{"compound": "*CH3NHCHCH2 → *CH3NHCCH2 + *H over Ni(111)", "method": "optB88-vdW//rev-vdW-DF2", "remark": "not checked against measurements", "ΔE_rxn (species adsorbed separately) [eV]": 0.07}
{"compound": "orthorhombic NbRuP", "space_group": "Pnma, no. 62", "system": "crystal structure from r2SCAN, cell edges b, a, c in order of increasing length", "method": "HSE06 hybrid DFT", "specific Sharvin conductance, (111) plane [×10¹⁵ S/m²]": 0.178}
{"compound": "the gas-phase dissociative ionization e⁻ + TiCl4(SMe2) → TiCl3(SMe2) + Cl⁺ + 2 e⁻", "method": "ωB97M-V//ωB97X-D3(BJ)", "remark": "not checked against measurements", "thermochemical threshold at 0 K [eV]": 15.99}
{"compound": "aqueous Si-O scission with the HF/H3O⁺ pair as the etchant (Si(OH)3-OSiF3 cluster for SiO2)", "system": "microsolvated by 3 additional H2O, c(preassociated etchant) = 1 mol/L, associative path", "method": "LC-ωPBE-D3(BJ)/SMD//B3LYP-D4", "remark": "this method missed its lab check; the change with temperature is unreliable", "log10 of the Eyring rate constant per bond (s⁻¹) at 80 °C and 1 M preassociated etchant": 3.5}
{"compound": "wurtzite GaN with Mg on 8.33% of the cation sites and Ti on 8.33% of the cation sites", "system": "(0001) film at +2% biaxial strain, one quasi-random Ga40Mg4Ti4N48 cell", "method": "r2SCAN+rVV10", "remark": "this method missed its lab check", "ε∞ (E ⊥ c)": 5.75, "high-frequency relative permittivity ε∞ along c": 5.90}
{"compound": "diamond-cubic germanium", "space_group": "Fd-3m, no. 227", "system": "substitutional N atom neighboring a substitutional S atom (NGe–SGe), C_3v configuration in the +1 charge state, lattice constants fixed at measured values", "method": "r2SCAN meta-GGA", "⟨d(N–Ge)⟩ (defect N, 3 neighbors, 64-site cell, 1 k-point) [angstrom]": 1.949, "⟨d(S–Ge)⟩ (defect S, 3 neighbors, 64-site cell, 1 k-point) [angstrom]": 2.405, "net μ_spin [μB]": 0}
{"compound": "clean platinum (111) surface", "system": "reaction Ru(PhEt)(Et-chd) → Ru(Et-chd)* + PhEt* (Ru(PhEt)(Et-chd) = (1-ethyl-1,4-cyclohexadiene)(ethylbenzene)ruthenium), lateral cell area: 1.07 nm²", "method": "optB88-vdW//r2SCAN+rVV10", "remark": "not checked against measurements; its electronic state is in doubt", "energy of the adsorbed products relative to the separated reactants, with surface annealing [eV]": -3.06}
{"compound": "O vacancy with added H and F near the interface of amorphous Al2O3 on amorphous InGaZn4O7", "system": "z = 0.2 Å into amorphous Al2O3, with z = 0 at interface 1", "method": "r2SCAN meta-GGA", "remark": "one site in one model; a nearby site is lower; a lower state of another sort isn't counted; a lower structure may be missing; not checked against measurements", "binding energy (positive if bound) relative to a free H atom and a free F atom (charge +2 before and after) [eV]": 8.01, "binding energy (positive if bound) relative to a free H atom and a free F atom (Fermi level at the VBM of amorphous InGaZn4O7) [eV]": 8.01, "binding energy (positive if bound) relative to a free H atom and a free F atom (Fermi level at mid-gap of amorphous InGaZn4O7) [eV]": 8.01, "binding energy (positive if bound) relative to a free H atom and a free F atom (Fermi level at the CBM of amorphous InGaZn4O7) [eV]": 8.01}
{"compound": "gas-phase reaction RhCp(C2H4)2 + H2 → RhH(C2H4)2 + CpH", "method": "CCSD(T)//PBE0-D3(BJ)", "remark": "not checked against measurements; the saddle lies below the separated products; oxidative addition wasn't searched", "single-step enthalpy of the transition state relative to separated reactants at 298 K [kJ mol⁻¹]": 174.8}
{"compound": "HfBr4-adsorbed α-cristobalite SiO2 (101) surface, 4.9 single silanol groups/nm²", "system": "associative (non-dissociative) adsorption at 0.61 nm⁻²", "method": "ωB97M-V//r2SCAN+rVV10", "remark": "the same calculation in r2SCAN+rVV10 missed its lab check", "energy of adsorption, negative when adsorption is favorable [eV]": -1.20}
{"compound": "clean tungsten (110) surface", "system": "reaction Hf(MeCp)2Me(OMe) → Hf(MeCp)2(OMe)* + Me* (Hf(MeCp)2Me(OMe) = methoxo(methyl)bis(methylcyclopentadienyl)hafnium) at a full inhibitor layer of acetic acid (bound by AcOH → C2H3O2* + ½ H2; 7.4 per nm²), cell footprint 1.48 nm², gas pressure set to 10 Pa", "method": "transition-state theory on r2SCAN+rVV10", "remark": "not checked against measurements; from a constrained structure, not a true saddle; the final products' energy is unknown; with estimated vibrations", "log10(r_net / s⁻¹) per site at 150 °C, competing reactions neglected": -83.0, "log10(r_net / s⁻¹) per site at 250 °C, competing reactions neglected": -68.1, "log10(r_net / s⁻¹) per site at 350 °C, competing reactions neglected": -58.0}
{"compound": "amorphous indium gallium zinc oxide with an atomic ratio of In:Ga:Zn = 2:1:1", "system": "In atom (bonded to 4 O and 1 H; to 5 O without the defect; 1.98 Å from the defect) at interstitial H (charge -1; as H on metal; nearest metals In at 1.9 Å, In at 2.0 Å, Ga at 3.2 Å, Ga at 3.3 Å and In at 3.3 Å)", "method": "r2SCAN meta-GGA", "remark": "not checked against measurements; a learned potential made the glass; usually not the lowest form at this charge; without the cell's charged background, about 0.2 eV higher per unit of positive charge; with the core hole its sign may differ", "initial-state In 1s core-level shift (CLS) from the mean In binding energy in the defect-free film [eV]": 0.49, "initial-state ΔBE(In 1s) vs. the same atom without the defect [eV]": -0.27}
{"compound": "gas-phase dissociative ionization e⁻ + ZnCl(OMe) → ZnCl + OCH3⁺ (rearranged) + 2 e⁻", "method": "r2SCAN-D4//ωB97X-D3(BJ)", "remark": "not checked against measurements", "thermochemical threshold at 0 K [eV]": 10.71}
{"compound": "interstitial hydrogen close to the interface of SiO2 with the (001) face of silicon (model 2)", "system": "0.4 Å into the Si from interface 2, bonded to 2 Si at charge +1, bonded to 1 Si at charge -1", "method": "HSE06 hybrid DFT", "remark": "one site in one model; its depth differs with its charge", "total spin moment in charge state +1 [μB]": 0.00, "shortest bond length of the H atom, to Si, charge state +1 [angstrom]": 1.577, "IAO-based partial atomic charge on H at total charge +1 [e]": -0.13}
{"compound": "Ni3Si", "space_group": "Pm-3m", "system": "randomly placed Ni vacancies, 5.8 per 100 lattice sites, or 8% of the Ni sites", "method": "DFT (PBEsol)", "RMS atomic displacement from lattice sites [angstrom]": 0.07, "largest principal strain against the perfect crystal at equal volume (in any cell, uncertain by up to 2 points) [%]": 0.6}
{"compound": "a-HfSiO4", "system": "reaction Hf-O + H2 → Hf-H + H-O of one molecule with one Hf-O bond, for one 2.1 Å Hf–O bond chosen for its low-energy transition state, attacked Hf coordinated by 5 O, leaving O by 3 Hf, Hf–O–Hf angles 97° and 108° to that bond", "method": "r2SCAN+rVV10", "remark": "barely checked against measurements; a learned potential made the glass; probably about 0.2 eV too low, to judge by coupled cluster on molecules; the search is unsure in glasses with a metal; the attacked bond doesn't fully break", "transition-state energy relative to the gas-phase molecule and pristine glass [eV]": 0.95, "activation barrier ΔE‡ referenced to the molecule's most stable precursor state at the bond [eV]": 1.01}